reaction Ta(Cp)* → Ta(cyclo[CCHCHCHCH])* + H* on N-terminated ε-TaN(10-11) by optB88-vdW//rev-vdW-DF2 (remark: the same calculation in rev-vdW-DF2 missed its lab check) -> activation barrier from the adsorbed reactant 0.68 eV
single Ru adatom on the Mo(110) surface whose outermost layer is one-quarter Sb by transition-state theory on RPBE with r2SCAN+rVV10's prefactor (remark: not checked against measurements; the adatom is partly embedded, or the surface buckles under it; the added element's arrangement is assumed) -> rate per path of hopping in the easiest direction (25 °C) 1.4e-05 s⁻¹, rate per path of hopping in the easiest direction (100 °C) 0.040 s⁻¹, rate per path of hopping in the easiest direction (250 °C) 330 s⁻¹, rate per path of hopping in the easiest direction (400 °C) 50000 s⁻¹
alpha-quartz SiO2 (space group P3221), vacancy of Si, charge -3, spin 1/2, about C1 symmetry, nucleus: Si with 4 O at 1.57 to 1.66 Å, 3.75 Å from the atom with the most spin by PBEsol on HSE06 geometries (remark: HSE06, which gave the structure, may spread the hole too far) -> net spin on the atom (in its Voronoi cell) 0.017 electrons
conversion of surface-bound cyclo[CCCH2CH2CCHCH2CH2] to cyclo[CCCH2CH2CCCH2CH2] by O adatoms, with OH* as co-product, on Ir(211) by optB88-vdW//rev-vdW-DF2 (remark: the same calculation in rev-vdW-DF2 missed its lab check; a much lower path may exist) -> activation barrier from the separately adsorbed reactants 2.19 eV
clean Co(0001), reaction MoO2Cl2 → MoO2Cl* + Cl* at a full inhibitor layer of 3-hexyne (bound by hexyne → C6H9* + ½ H2; 3.4 per nm²), less one molecule per cell,, lateral cell area: 1.47 nm² by optB88-vdW//r2SCAN+rVV10 (remark: not checked against measurements; from a constrained structure, not a true saddle; the reference layer relaxed to a lower form) -> transition-state energy (relative to the separated reactants) -2.45 eV
gaseous MoCl(CO)2, name: dicarbonylchloromolybdenum by r2SCAN-D4//ωB97X-D3(BJ) (remark: not checked against measurements) -> anion vertical detachment energy 2.87 eV
amorphous In-Ga-Zn oxide (In:Ga:Zn = 10:1:1), H atom (neighbours In at 1.90 Å (which has 4 O), In at 2.12 Å (5 O); nearest O at 2.78 and 2.99 Å) at an O vacancy holding one H (charge +1; as H on metal; the missing O was bonded to 3 In; nearest metals In at 2.1 Å, In at 2.2 Å, In at 2.3 Å, In at 3.5 Å and In at 3.8 Å) by LAK on r2SCAN geometries (remark: such values missed their lab check, which had only other elements; a learned potential made the glass) -> quadrupole coupling C_Q of ²H 0.045 MHz, field-gradient asymmetry η 0.35
Br⁻ + PH dissociation channel of isolated PHBr⁻ by ωB97M-V//ωB97X-D3(BJ) (remark: not checked against measurements) -> dissociation energy at 0 K 1.09 eV
clean W(110), (tert-butylimido)tris(dimethylamido)tantalum adsorbed on a full inhibitor layer of aniline (bound by aniline → C6H6N* + ½ H2; 2.0 per nm²), less one molecule per cell,, lateral cell area: 1.48 nm² by r2SCAN+rVV10 (remark: not checked against measurements) -> molecular adsorption energy (negative if bound) -2.49 eV
ligand substitution in water (H2P2O7²⁻ + [Ga(H2O)6]³⁺ ⇌ [Ga(H2P2O7)(H2O)4]⁺ + 2 H2O), ligand, in any protonation state: pyrophosphate by LC-ωPBE-D3(BJ)/SMD//B3LYP-D4 with no outer waters (remark: the same calculation in ωB97M-V/SMD missed its lab check; the method's mean absolute error on like measurements is 8.8 log units) -> log10 of the binding constant at 25 °C 21.5
Zn at the (11-22)[1-100] symmetric tilt grain boundary in hcp Ru, 1.06 solute atoms per nm² by r2SCAN (remark: this method missed its lab check) -> segregation energy from its most stable site in bulk Ru (negative if bound) (most stable site) -0.36 eV
Hf (space group P63/mmc), Fe on Hf's site at the I2 stacking fault on (0001) by r2SCAN -> distance from Fe to its nearest atom (on the site nearest the fault plane) 3.092 Å, distance from Fe to its nearest atom (far from the fault) 3.075 Å, relaxation volume (far from the fault) -9.1 Å³